Computed values

Crystal; Space group; Theory; Result
tetragonal Ta4N5; No. 87; r2SCAN; "electron phonon coupling lambda 1.47; three lowest branches share of lambda 64 %; superconducting temperature 11 K; superconducting temperature anisotropic 12 K; superconducting temperature by McMillan's formula 11 K; superconducting temperature by Allen and Dynes formula 13 K"
orthorhombic Ag3P2O7; No. 74; PBEsol+U; "electronic permittivity 5.61; ionic permittivity 4.62; refractive index 2.37; birefringence 0.115; reflectance below the gap 0.165; electronic polarisability 25.0 Å³ per formula unit"
monoclinic Ti2BaO5; No. 5; r2SCAN; "electron Frohlich coupling 2.85; electron polaron binding 207 meV; electron polaron mass 2.2 m_e; hole Frohlich coupling 5.89; mean longitudinal polar phonon 71 meV"
YRhSi; Pnma; r2SCAN; "plasma energy (a) 2.5 eV; plasma energy (b) 3.5 eV; plasma energy (c) 2.8 eV"